Computed values

crystal & symmetry & system & functional & remark & result & expt. \\
\hline
BeCN$_2$ & I$\bar{4}$m2 & compare: structure & PBE against the same structure & - & GGA-PBE energy difference, this structure minus the lower one in the trial report 59 meV per atom & - \\
BaMnCl6 & R-3 & - & PBE & - & heat of formation -1.49 eV per atom & - \\
Li$_5$Lu$_3$V$_2$O$_{10}$ & P$\bar{1}$ & - & r²SCAN+U+rVV10 & - & calculated density 6.51 g/cc; decomposition energy (negative if stable) 68 meV per atom & - \\
BaLuCuTe$_3$ & Cmcm & - & HSE06 & - & calculated VBM–CBM gap 1.13 eV & - \\
Co$_2$SeI$_2$ & I$\bar{4}$m2 & - & r²SCAN+rVV10 & - & V/N 28.7 Å³ per atom & - \\
Ti3Co5Ga2Al & P3m1 & - & PBE & - & calculated density 6.98 g/cc; atomization energy per atom 5.05 eV per atom; D(E$_F$) 0.07 per eV per atom & - \\
Ca2FeGaO5F & Cc & - & r²SCAN+U & the magnetic order is undecided & net magnetization 0.00 μB/atom & - \\
HfSCl & Pmmn & - & r²SCAN+rVV10 & - & heat of formation -1.91 eV per atom & - \\
Sc$_2$CO & R$\bar{3}$m & - & r2SCAN & - & calculated density 4.09 g/cc; atomization energy per atom 6.75 eV per atom; D(E$_F$) 0.02 per eV per atom & - \\
PbIr$_2$Se$_4$ & C2/m & - & r²SCAN+rVV10 & - & calculated density 8.98 g/cc; atomization energy per atom 4.51 eV per atom & - \\
Fe$_2$Hf$_3$Ta$_2$O$_{13}$ & P1 & - & PBE & - & heat of formation -2.69 eV per atom & - \\
CsAgSiAs$_2$ & Cmme & - & r2SCAN & - & shear elastic modulus 10 GPa; E-modulus 26 GPa & - \\
Lu$_4$Ni$_3$O$_9$ & P$\bar{1}$ & - & HSE06 & - & calculated VBM–CBM gap 4.55 eV & - \\
ReIr$_3$ & P6$_3$/mmc & - & PBE & - & V/N 14.5 Å³ per atom & - \\
V$_5$O$_6$ & C2/m & - & r2SCAN & - & V/N 10.0 Å³ per atom & - \\
YTaVB6 & P6mm & - & PBE & - & calculated density 7.48 g/cc; decomposition energy (negative if stable) 17 meV per atom; atomization energy per atom 6.84 eV per atom; D(E$_F$) 0.27 per eV per atom & - \\
K$_2$CuMnF$_6$ & Cmc2$_1$ & - & r²SCAN+U & - & largest atomic magnetic moment 4.09 Bohr magnetons; net magnetization 0.34 T; energy of the lowest non-ferromagnetic order relative to the ferromagnetic state -93.6 meV per magnetic atom & - \\
TaNbN & Pca21 & - & PBEsol & - & heat of formation -1.06 eV per atom & - \\
Tl$_3$As$_2$Cl$_9$ & P$\bar{3}$m1 & - & r²SCAN+rVV10 & - & calculated density 4.81 g/cc; decomposition energy (negative if stable) -7 meV per atom; atomization energy per atom 2.83 eV per atom & - \\
Ba$_2$NiIrO$_6$ & C2/m & - & r²SCAN+U & - & net magnetization 0.00 T & - \\
KLiTe & P6$_3$/mmc & - & r2SCAN & - & calculated density 3.08 g/cc; decomposition energy (negative if stable) 40 meV per atom; atomization energy per atom 2.79 eV per atom & - \\
KMoReO$_6$ & F$\bar{4}$3m & - & r2SCAN & - & heat of formation -2.02 eV per atom & - \\
manganese(II) oxide (MnO) & P6$_3$/mmc & transition: Néel & r²SCAN+U fit to orders, Monte Carlo & - & Néel temperature T$_N$ from a fit to the energies of magnetic orderings 149 K & MnO (rock-salt, Fm-3m): Néel temperature = 122 K \\
NdInSb$_2$ & Cmcm & nonmagnetic calculation & r²SCAN+rVV10 & - & heat of formation -0.76 eV per atom & - \\
CsAu$_2$Sb & R$\bar{3}$m & - & r2SCAN & - & V/N 43.8 Å³ per atom & - \\
CaMn$_2$Sb$_2$ & P4mm & - & r2SCAN & - & V/N 28.5 Å³ per atom & - \\
MnCoNiGe & F$\bar{4}$3m & - & r2SCAN & - & heat of formation -0.29 eV per atom & - \\
Gd$_4$Pt$_3$Bi$_4$ & P$\bar{4}$3m & - & r2SCAN & - & V/N 27.1 Å³ per atom & - \\
CaBeSi & P63/mmc & compare: mixture & RPBE & - & RPBE equilibrium volume 19.53 Å³ per atom; RPBE enthalpy of formation ΔH$_f$ at 0 K -0.323 eV per atom & - \\
Sr2CdBeTe4 & I-42m & - & r²SCAN+rVV10 & - & calculated density 5.76 g/cc; atomization energy per atom 3.52 eV per atom & - \\
CsCu4Sb2 & R-3m & - & r²SCAN+rVV10 & - & heat of formation -0.16 eV per atom & - \\
CoHf(BO3)2 & R-3 & - & PBE & - & heat of formation -2.34 eV per atom & - \\